crystal, symmetry, system, theory, remark, surface energy [J m⁻²]
B-site ordered inverse spinel NiFe2O4(210), No. 91, -, DFT-r2SCAN, -, 1.53
orthorhombic Li3Ti3Nb5Co8Si8(102), No. 38, no spin, DFT-r2SCAN, may be polar, 2.20
Zn2GaSbN4, Pmn21, (110) surface, DFT-r2SCAN, -, 1.34
tetragonal TaPd12Al3(113), No. 123, -, DFT-r2SCAN, -, 1.71
hcp Xe(10-12), No. 194, -, r²SCAN+rVV10, -, 0.07
cubic Y3Sb5O12(211), No. 217, -, DFT-r2SCAN, -, 0.88
monoclinic Sc4TiTaC5(001), No. 8, -, DFT-r2SCAN, -, 1.99
tetragonal FeReO5(001), No. 85, -, r²SCAN+U, -, 0.16
rhombohedral SrLa2O3S(11-20), No. 160, -, DFT-r2SCAN, -, 0.94
rhombohedral Zr8ON10(0001), No. 166, -, DFT-r2SCAN, -, 0.97
clinopyroxene CaMnSi2O6(22-1), -, -, r²SCAN+U, -, 1.09
OsIrSiP7, P21, (12-1) surface, DFT-r2SCAN, may be polar, 1.40